{"formula": "rhombohedral Ga5Sb4Bi(11-20)", "sg": "R3m", "case": "slab thickness = 4.4 Å", "xc": "SevenNet-l3i5 (machine-learned potential)", "surface energy [J/m²]": 0.34}
{"formula": "AgGaO2", "sg": "P3m1", "case": "(11-20) surface, 7.8 Å film", "xc": "PBEsol", "surface energy [J/m²]": -0.06}
{"formula": "rhombohedral Cd5SSe2Te2(11-20)", "sg": "R3m", "case": "slab thickness = 8.9 Å", "xc": "Stillinger-Weber (force field)", "surface energy [J/m²]": 0.67}
{"formula": "C40 tantalum disilicide(0001)", "sg": "P6222", "case": "slab thickness = 6.6 Å", "xc": "PBEsol", "remark": "doubtful: it includes the strain energy of another functional's geometry", "surface energy [J/m²]": 2.65}
{"formula": "orthorhombic Ta3Ge2Si4(001)", "sg": "C222", "case": "slab thickness = 6.7 Å", "xc": "PBE", "surface energy [J/m²]": 2.35}
{"formula": "monoclinic GeSi2N4(010)", "sg": "P21/m", "case": "slab thickness = 7.4 Å", "xc": "LDA", "remark": "doubtful: it includes the strain energy of another functional's geometry", "surface energy [J/m²]": 2.83}
{"formula": "orthorhombic BaAg2SnS4(001)", "sg": "I222", "case": "slab thickness = 12.5 Å", "xc": "PBE", "surface energy [J/m²]": 0.22}
{"formula": "orthorhombic HfSnO4(100)", "sg": "Cmmm", "case": "slab thickness = 10.1 Å", "xc": "r²SCAN", "surface energy [J/m²]": 1.28}
{"formula": "L10 CoPt", "sg": "P4/mmm", "case": "(101) surface, 6.5 Å film", "xc": "PBE", "surface energy [J/m²]": 1.68}
{"formula": "MoP", "sg": "P-6m2", "case": "(11-20) surface, 9.6 Å film", "xc": "PBE", "remark": "doubtful: it includes the strain energy of another functional's geometry", "surface energy [J/m²]": 2.41}
{"formula": "trigonal Ta2NbC3(10-10)", "sg": "P-3m1", "case": "slab thickness = 8.2 Å", "xc": "PBEsol", "surface energy [J/m²]": 3.62}
{"formula": "SnSi2", "sg": "I4/mmm", "case": "(110) surface, 11.8 Å film", "xc": "MACE-MPA-0 (machine-learned potential)", "surface energy [J/m²]": 0.48}